Computed values

| crystal | case | theory | remark | result |
|---|---|---|---|---|
| β-Si3N4(0001) with 6.0 surface NH2 and 6.0 surface NH species per square nanometre | reaction N-SiHCl2* + NH3 → N-SiHCl(NH2)* + HCl (co-reactant's ligand exchange; following N-H* + SiHCl3 → N-SiHCl2* + HCl; the grafted Si is bonded to one NH of the surface), A = 1.50 nm² per surface cell | transition-state theory on ωB97M-V//r2SCAN+rVV10 | r2SCAN+rVV10 missed its lab check on barriers; the products lie above the transition state | log10 r (r in s⁻¹ per free site), from the gas phase at 1 Torr and 100 °C 0.4; log10 r (r in s⁻¹ per free site), from the gas phase at 1 Torr and 200 °C 0.7; log10 r (r in s⁻¹ per free site), from the gas phase at 1 Torr and 300 °C 1.0; log10 r (r in s⁻¹ per free site), from the gas phase at 1 Torr and 400 °C 1.2; lg(k/s⁻¹), adsorbed state → TS, at 100 °C 8.9; lg(k/s⁻¹), adsorbed state → TS, at 200 °C 10.0 |
| clean Si(001)-2×1, with its top layer of Ge | reaction SiH4(g) → SiH3* + H* (dissociative adsorption) at the two atoms of one dimer (bare Ge and bare Ge), 2.36 nm² cell | transition-state theory on r2SCAN+rVV10 | this method missed its lab check on barriers | log10 r (r in s⁻¹ per free site), from the gas phase at 1 Torr and 400 °C 1.4; log10 r (r in s⁻¹ per free site), from the gas phase at 1 Torr and 600 °C 1.9; log10 r (r in s⁻¹ per free site), from the gas phase at 1 Torr and 800 °C 2.2; log10 r (r in s⁻¹ per free site), from the gas phase at 1 Torr and 1000 °C 2.5; lg(k/s⁻¹), adsorbed state → TS, at 400 °C 8.1; lg(k/s⁻¹), adsorbed state → TS, at 600 °C 9.0 |